{"compound": "hydrogen interstitial in the subsurface region of Ru(10-11)", "system": "most stable subsurface site within 2.15 Å of the surface, 1.5 H per nm²", "method": "BEEF-vdW on rescaled rev-vdW-DF2 geometries", "remark": "the same calculation in rev-vdW-DF2 missed its lab check on pure metals", "reaction energy ΔE for 1/2 H2(g) → absorbed H (ΔE < 0 exothermic) [eV]": 0.59, "relative energy vs. surface H [eV]": 1.02}
{"compound": "silanol-bearing (4.9 single SiOH per nm²) α-cristobalite SiO2(101) given 4.9 HCl per nm²", "system": "one impact of a neutral 50 eV Ar atom, incidence along the normal, b = 1.42 Å to Cl at height 2.3 Å above the top and b = 0.07 Å to H at height 0.8 Å above the top, aimed 0.1 Å from the highest Si atom, slab at 0 K", "method": "r2SCAN molecular dynamics", "remark": "not checked against measurements; a longer run might end differently; one trajectory, not a mean", "relaxed depth of the remaining Ar relative to the host's highest atom, positive below [angstrom]": -7.5, "distance from the Ar that stays to the nearest Cl atom (after relaxing) [Å]": 5.59, "broken-bond count in the slab among the atoms that remain, after relaxation": 6, "number of bonds newly made in the slab between the atoms left, after relaxation": 7}
{"compound": "fluorine interstitial (F_i) in amorphous Ga-Zn oxide with Ga:Zn = 2:1", "system": "mean over 5 sites with 2 Ga around the defect's anion", "method": "HSE06", "remark": "a learned potential made the glass; not checked against measurements; a lower hop is often missed; one hop doesn't show how mobile it is", "minimum E_a for a single F hop (q = -1) [eV]": 0.67}
{"compound": "a-InGaZnO (In:Ga:Zn = 2:3:1)", "system": "O atom (bonded to 2 In, 1 Ga and 1 Zn at 1.89 to 2.43 Å), quenched sample no. 8, free of defects", "method": "LAK on r2SCAN geometries", "remark": "such values missed their lab check; a learned potential made the glass", "¹⁷O quadrupole coupling constant (C_Q) [MHz]": -1.61}
{"compound": "clean Cu(111)", "system": "O atom (bonded to C and Al) of intact adsorbed Al(OMe)3, at a coverage of 1.14/nm²", "method": "RPBE ΔSCF on r2SCAN+rVV10 geometries", "remark": "not checked against measurements", "core-level O 1s binding-energy shift (relative to O bonded to C and Al in gaseous Al(OMe)3, after adding the adsorbate-free surface's work function) [eV]": -2.02}
{"compound": "step (CH3)3CNH2* + O* → (CH3)3CNH* + OH* on Mo(110) with a preadsorbed O coverage of 10.7 nm⁻²", "system": "surface cell area 1.12 nm²", "method": "RPBE//rev-vdW-DF2", "remark": "the layer has a lower arrangement that the search missed; the layer rearranges into a higher form than its reference, and a lower one may exist", "activation energy relative to the separately adsorbed reactants [eV]": 1.40, "change in apparent activation energy relative to the clean surface, both measured from the gas phase [eV]": 0.99}
{"compound": "B1 magnesia", "system": "defect pair of a B-for-Mg substitution and a vacant Mg site, charge 0, spin 1/2, about Cs symmetry, nucleus: O with 5 Mg at 2.02 to 2.07 Å, 3.06 Å from the atom with the most spin, mean of 2 alike", "method": "HSE06", "remark": "HSE06, which gave the structure, may spread the hole too far", "smallest-magnitude principal value of the ¹⁷O hyperfine tensor [MHz]": 2.49, "intermediate-magnitude principal value of the ¹⁷O hyperfine tensor [MHz]": 2.52, "principal component of A(¹⁷O) with the largest absolute value [MHz]": -17.8, "core spin-polarisation contribution to A_iso(¹⁷O) [MHz]": 5.56}
{"compound": "homogeneous gas-phase protolytic reaction between CuCl and HBr producing CuBr and HCl", "method": "ωB97X-D3(BJ)", "distance between the newly bonded Cu and Br atoms in the first product [angstrom]": 2.21, "Mayer's bond order for the new copper-bromine bond in the first-listed product": 0.95, "Hirshfeld partial charge on the Cu atom of the first product [e]": 0.40, "H–Cl internuclear separation for the new bond in the second-listed product [angstrom]": 1.28, "H-Cl Mayer BO (bond formed, product 2)": 0.99}
{"compound": "zinc blende indium(III) phosphide", "space_group": "F-43m", "system": "Mo-for-In substitution, lowest formation energy configuration for each q", "method": "r²SCAN", "V_rel (q = +1, E_F = VBM) [Å³]": -7.3, "relaxation volume of the defect with charge +1, electron chemical potential at the CBM [Å³]": 6.3, "gradient of formation energy against tensile biaxial strain, (001) plane, charge +1, p-type limit (E_F at VBM) [meV/%]": 28, "rate of change of formation energy with axial tensile strain, stress applied along [110] only, charge +1, electron chemical potential at the valence band maximum [meV/%]": 14}
{"compound": "amorphous HfO2 surface with OH at an areal density of 6.7 nm⁻²", "system": "S atom (bonded to O of the surface) of adsorbed atomic S, at a coverage of 0.84/nm²", "method": "r2SCAN on r2SCAN+rVV10 geometries", "remark": "one small patch, and a learned potential made the glass; a bond of the surface opens", "ground-state QTAIM charge of S [e]": -0.22, "S Bader charge (core-hole state, incl. hole charge) [e]": 0.09, "Bader electrons gained by the adsorbate upon core-hole creation (overestimates the charge transfer)": 0.69}
{"compound": "vapor-phase conversion of IrH(PF3)3 into IrH(NH2)2(PF3)3 via N2H4 oxidative addition", "method": "PBE0-D3(BJ)//ωB97X-D3(BJ)", "remark": "the same calculation in ωB97M-V missed its lab check on transition metals' reaction enthalpies; a species has a lower, rearranged form; strong spin-orbit coupling is left out; a species is a high-lying triplet, not what would really form", "enthalpy change of the reaction at 298 K [kJ/mol]": 100.7}
{"compound": "gaseous LaCl2I", "system": "name: dichloroiodolanthanum", "method": "G0W0@ωB97X-D3(BJ)//ωB97X-D3(BJ)", "remark": "not checked against measurements", "ionisation energy of occupied level 7, counted from the highest, degenerate levels grouped [eV]": 20.3, "ionisation energy of occupied level 8, counted from the highest, degenerate levels grouped [eV]": 23.3, "ionisation energy of occupied level 9, counted from the highest, degenerate levels grouped [eV]": 23.7, "ionisation energy of occupied level 10, counted from the highest, degenerate levels grouped [eV]": 27.5, "ionisation energy of occupied level 11, counted from the highest, degenerate levels grouped [eV]": 27.6}
{"compound": "InSb (F-43m) with S on 1.56% of the Sb sites (2.3×10²⁰ cm⁻³)", "system": "periodic array of neutral dopants, at the undoped r2SCAN+rVV10 lattice, no spin-orbit coupling", "method": "TASK on r2SCAN geometries", "remark": "the same calculation in HSE06 missed its lab check; the sampled k-points may miss some valleys", "electron effective mass from the plasma frequency [m0]": 0.182, "ħω_p [eV]": 1.31}
{"compound": "cubic InAl3As4", "space_group": "P-43m", "system": "Ru-for-In substitution, alloy with an ordered atomic arrangement", "method": "G₀W₀@r2SCAN + r2SCAN relaxation energies", "remark": "less sure for a partly filled d or f shell; not converged with the cell's size; not checked against measurements", "charge-state transition level (+/0) referenced to the VBM [eV]": 1.03}
{"compound": "hexagonal Re (rhenium)", "space_group": "P6_3/mmc", "system": "interstitial O, at 1 bar O2, assuming no compound formation", "method": "PBEsol on rescaled r2SCAN geometries", "remark": "the same calculation in r2SCAN missed its lab check on heats of solution", "log₁₀ solubility of O (O/host atomic ratio) at 100 °C": -6.7, "log₁₀ solubility of O (O/host atomic ratio) at 400 °C": -5.9, "log₁₀ solubility of O (O/host atomic ratio) at 800 °C": -5.4}
{"compound": "amorphous In-Zn mixed oxide with a molar In-to-Zn ratio of 2:1", "system": "O atom (bonded to 2 In and 2 Zn at 2.00 to 2.25 Å), quenched sample no. 5, free of defects", "method": "LAK on r2SCAN geometries", "remark": "such values missed their lab check; a learned potential made the glass", "¹⁷O quadrupole coupling constant (C_Q) [MHz]": 1.89}
{"compound": "sinoite (disilicon dinitride oxide)", "system": "Ni-for-Si substitution, total magnetic moment 4 μB for q = 0 and 3 μB for q = -1", "method": "DD-r2SCAN", "remark": "the spin is unsure", "offset ΔQ of the potential energy curve minima for charge states 0 and -1 [amu^½ Å]": 1.29, "maximum ionic displacement between the 0 and -1 charge states [angstrom]": 0.10}
{"compound": "germanium (100)-(2×1) surface with one SH group and one hydrogen atom per dimer and the groups lined up on one side of the row", "system": "band of the antisymmetric C-H stretch of CH3 bonded to N (the higher in wavenumber of 2 such; 3 modes per cell) at the reacting site after the step S-H* + Hf(NMe2)4 → S-Hf(NMe2)3* + HNMe2, cell area 1.3 nm²", "method": "GGA-PBEsol", "remark": "the product may have lower forms", "harmonic band position averaged over modes with intensities as weights [cm⁻¹]": 3013}
{"compound": "beta-gallium(III) oxide", "space_group": "C2/m", "system": "As-for-Ga substitution, charge +1, spin 1/2, on the Ga site with 4 O at a mean 1.84 Å, about Cs symmetry, nucleus: Ga with 6 O at 1.92 to 2.11 Å, 3.54 Å from the atom with the most spin, mean of 2 alike", "method": "HSE06", "remark": "this charge is never the stable one; the isotropic part lacks core polarization", "isotropic hyperfine parameter a(⁶⁹Ga) [MHz]": 52.2, "Ga-69 dipolar hyperfine constant A_dip (A∥ = A_iso + 2A_dip) [MHz]": 2.18}
{"compound": "gaseous BF3", "system": "name: boron trifluoride", "method": "binary-encounter-Bethe (BEB) theory on G0W0 levels//ωB97X-D3(BJ)", "remark": "not checked against measurements", "position of the maximum in the electron ionisation cross-section [eV]": 120}
{"compound": "vitreous Y2O3", "system": "reaction Y-O + NH3 → Y-NH2 + H-O of one molecule with one Y-O bond, mean of representative bonds, n = 3", "method": "r2SCAN+rVV10", "remark": "barely checked against measurements; a learned potential made the glass; probably about 0.2 eV too low, to judge by coupled cluster on molecules; the search is unsure in glasses with a metal; many such bonds gave no path; at some sites the attacked bond doesn't fully break; at some sites it includes a lasting rearrangement of the glass", "transition-state energy relative to the gas-phase molecule and pristine glass [eV]": 1.63}
{"compound": "gas-phase reaction AlMe2(SiH3) → AlMe2 + SiH3", "method": "a collision-limit estimate on r2SCAN-D4//PBE0-D3(BJ)", "remark": "not checked against measurements", "log10 of the upper limit to the high-pressure-limit rate constant (s⁻¹) at 200 °C": -12.7, "log10 of the upper limit to the high-pressure-limit rate constant (s⁻¹) at 300 °C": -7.4, "log10 of the upper limit to the high-pressure-limit rate constant (s⁻¹) at 400 °C": -3.7}
{"compound": "a-InGaZnO (In:Ga:Zn = 3:1:1)", "system": "In atom (bonded to 5 O; 3.61 Å from the defect) at interstitial H (charge +1; as a hydroxyl; nearest metals Ga at 2.4 Å, Zn at 2.4 Å, Zn at 2.7 Å, In at 3.0 Å and In at 3.2 Å)", "method": "HSE06 on r2SCAN geometries", "remark": "such values missed their lab check, which had only other elements; a learned potential made the glass", "indium-115 quadrupolar coupling C_Q [MHz]": -349}
{"compound": "Ta4N5", "space_group": "I4/m", "system": "Ca migration by the interstitial mechanism", "method": "r²SCAN", "remark": "not checked against measurements", "migration barrier in all three dimensions [eV]": 5.04, "transition-state solution energy of Ca, highest saddle, vs. elemental bulk Ca [eV]": 5.32}